Task: estimate the HSE06 ΔSCF on r2SCAN geometries result for a zirconium dopant on an yttrium site in cubic yttrium oxide (charge +1, on the Y site with 6 O at 2.25 to 2.33 Å, atom: Y with 6 O at 2.25 to 2.37 Å, 3.5 Å from the defect) (remark: such values missed their lab check, which had only other elements).
Answer: core-level Y 3d binding-energy shift (relative to the same site in the perfect crystal) 0.37 eV and core-level Y 3d binding-energy shift (relative to the mean over Y's sites in the perfect crystal) 0.45 eV